Task: estimate the r2SCAN shifted to the HSE06 gap result for Cu2ZnGeTe2S2 (C2).
Answer: long-wavelength refractive index 3.15, ε∞ 9.93, index of refraction at 589 nm 3.33, optical birefringence (λ → ∞) 0.254, double refraction for 589 nm light 0.797 and absorption threshold for vertical transitions at α = 1 μm⁻¹ 1.06 eV

Task: estimate the r2SCAN+U shifted to the HSE06 gap result for MgFeV(P2O7)2 (P1).
Answer: long-wavelength refractive index 1.69, ε∞ 2.86, index of refraction at 589 nm 1.74, optical birefringence (λ → ∞) 0.062, double refraction for 589 nm light 0.086 and absorption threshold for vertical transitions at α = 1 μm⁻¹ 2.40 eV

Q: What does r2SCAN+U shifted to the HSE06 gap give for Fr2CeAgBr6 (Fm-3m)?
A: The long-wavelength refractive index is 1.73, the ε∞ is 2.98, the index of refraction at 589 nm is 1.75, the Abbe's number is 45, the absorption threshold for vertical transitions at α = 1 μm⁻¹ is 5.55 eV and the calculated absorption onset energy minus bandgap is 1.00 eV.

Task: estimate the r2SCAN shifted to the HSE06 gap result for AgBiZrS4 (Imma).
Answer: long-wavelength refractive index 3.00, ε∞ 9.00, index of refraction at 589 nm 3.62, optical birefringence (λ → ∞) 0.106, double refraction for 589 nm light 0.146 and absorption threshold for vertical transitions at α = 1 μm⁻¹ 1.98 eV